DFT results

With r2SCAN+rVV10, we obtain for GaIr₂Ca₂ (space group No. 71) an atomic volume of 20.1 Å³ per atom.
Calculations on H₁₂O₄HfTaF₁₂ (space group No. 2) with HSE06 yield a calculated bandgap energy of 2.42 eV.
With HSE06+D3, we obtain for CsDyHgTe3 (space group Cmcm) an atomic volume of 34.4 Å³ per atom.
Calculations on Ti₈N₅ (space group No. 115) with PBEsol yield a density of 5.12 g/cm3, an energy relative to competing phases of 44 meV per atom and a density of states at the Fermi energy of 0.50 per eV per atom.